First-principles data

Hf6PtIn2 (space group P-62m), neutral B interstitial (B_i), calculated in a cell of 27 atoms by vdW-DF3-opt1 -> density of states within about 0.4 eV of the Fermi energy 0.862 states/eV per atom
TiMo3 (space group Fm-3m), substitutional Sc on the Ti site (ScTi), substituted fraction x = 1/8 by HSE06 -> density of states within about 0.4 eV of the Fermi energy 0.714 states/eV per atom
Ag3Cu4 (space group R3), neutral Cu vacancy (VCu) (site 1 of 2), calculated in a cell of 28 atoms by HSE06 -> density of states within about 0.4 eV of the Fermi energy 0.232 states/eV per atom
BaOs4Sb12 skutterudite by HSE06 -> density of states within about 0.4 eV of the Fermi energy 0.627 states/eV per atom
Ti4Ge2SnPb (space group P2/m) by HSE06 (remark: doubtful: the cells may differ in a second way, such as a distortion that only some of them made, so their differences needn't come from the stated change) -> density of states within about 0.4 eV of the Fermi energy 0.388 states/eV per atom
LaPtGe3 (space group I4mm), substitutional Nd on the La site (NdLa), substituted fraction x = 1/5 by PBEsol -> density of states within about 0.4 eV of the Fermi energy 0.504 states/eV per atom, degree of spin polarisation around E_F 42.27 %, total magnetic moment per cell 3.303 Bohr magnetons, largest on-site spin moment 3.370 Bohr magnetons
Co6HfZr2Si6 (space group I4/mmm), substitutional Ni on the Co site (NiCo) (site 2 of 2), doped with 16.7% nickel by rVV10 -> density of states within about 0.4 eV of the Fermi energy 0.602 states/eV per atom, degree of spin polarisation around E_F 1.43 %, total magnetic moment per cell 0.850 Bohr magnetons, largest on-site spin moment 0.550 Bohr magnetons
MgSc5Se6 (space group C2/m) by r²SCAN+D3(BJ)-ATM -> density of states within about 0.4 eV of the Fermi energy 0.547 states/eV per atom
Mg3Y3IrZn2 (space group P31m), neutral Zn vacancy (VZn), calculated in a cell of 27 atoms by PBEsol -> density of states within about 0.4 eV of the Fermi energy 0.912 states/eV per atom
W3ReS7Se (space group P3m1), substitutional Te on the S site (TeS) (site 7 of 7), substituted fraction x = 1/21 by r²SCAN+D3(BJ) -> density of states within about 0.4 eV of the Fermi energy 0.213 states/eV per atom
Ni2SnAs (space group Pmmn) by rVV10 -> density of states within about 0.4 eV of the Fermi energy 0.527 states/eV per atom
Mg4IrRhSn2 (space group P-6m2) by HSE06 -> density of states within about 0.4 eV of the Fermi energy 0.331 states/eV per atom